the Ga1 Mg1 O4 Sc1 (11-20) surface in R3m, rhombohedral (5.0-Å-thick slab) was studied in DFT-PBE, where its calculated VBM–CBM gap equals 3.0 eV. Within DFT-PBEsol, the As1 Cd1 I1 Zn1 (11-20) surface in R3m, rhombohedral (8.9-Å-thick slab) is found to have a calculated VBM–CBM gap of 1.3 eV. Within DFT-PBE, the Ge1 Ni1 Ru1 Si1 (100) surface in P21, monoclinic (4.7-Å-thick slab) is found to have a calculated VBM–CBM gap of 0.0 eV. Within revPBE, the K2 S3 (100) surface in Cmc21, orthorhombic (3.6-Å-thick slab) is found to have a calculated VBM–CBM gap of 1.9 eV. Within DFT (LDA), the Al1 B1 N1 P1 (010) surface in Cm, monoclinic (6.1-Å-thick slab) is found to have a calculated VBM–CBM gap of 1.2 eV. the Cu1 Rb1 Te1 (100) surface in P4/nmm, tetragonal (4.7-Å-thick slab) was studied in HSEsol, where its calculated VBM–CBM gap equals 1.3 eV. In the lab, bulk ZrO2 (phase not stated) shows a band gap of 5.6 eV (nominal reported gap). The (100) surface of ZrO2 in Pca21 (8.0 Å film) was studied in hybrid DFT (HSE06) (remark: doubtful: the cells may differ in a second way, such as a distortion that only some of them made, so their differences needn't come from the stated change), where its calculated VBM–CBM gap equals 5.2 eV. Experimentally, Al1 O4 P1 (phase not stated) has an optical gap of 8.1 eV. Within revPBE+D3(BJ), Al1 O4 P1 in P21, monoclinic is found to have a calculated VBM–CBM gap of 5.7 eV. As measured, Ga1 P1 (F-43m) has a band gap of 2.35 eV. Within DFT (LDA), Ga1 P1 is found to have a calculated VBM–CBM gap of 1.4 eV. Cd1 Ti1 in P4/nmm, tetragonal was studied in DFT-PBE, where its calculated VBM–CBM gap equals 0.0 eV. the Al3 As5 Ga1 In1 (11-20) surface in R3m, rhombohedral (8.2-Å-thick slab) was studied in DFT-PBE, where its calculated VBM–CBM gap equals 1.2 eV. Within optB86b-vdW, Co1 Cu1 in P-6m2, hexagonal is found to have a calculated VBM–CBM gap of 0.0 eV.